First-principles data

Calculations on Mo(C6H6) adsorbed on Mo(110) precovered with 8.0 O per nm² (1.12 nm² cell) with r2SCAN+rVV10//rev-vdW-DF2 (remark: the same calculation in rev-vdW-DF2 missed its lab check on clean surfaces; it binds differently on the clean surface) yield a ΔΔE_ads vs. clean surface (positive = weaker binding) of 0.90 eV.
With r2SCAN+rVV10, we obtain for the reaction O-H* + MoF6 → O-MoF5* + HF (with that O pulled off the surface) on amorphous HfO2 with 6.7 OH/nm² (in-plane cell area 1.19 nm²) (remark: one patch of a glass that a learned potential made; other bonds change too) a final-state (FS) bond length of the new Mo–O bond of 1.67 Å.